DFT results

DFT (PBE) run on Ti2NbTa2C5 (C2/m) finished: a = 10.38 Å, cell parameter along the b axis = 3.135 Å, c = 7.665 Å, density = 9.347 g/cc, mean nearest-neighbor separation = 2.183 Å, conventional unit cell angle β = 119.6 deg
DFT (PBEsol) run on Bi1 Cu1 F4 (Cmmm, no. 65), pressurized to 8 GPa (remark: doubtful) finished: a = 6.356 Å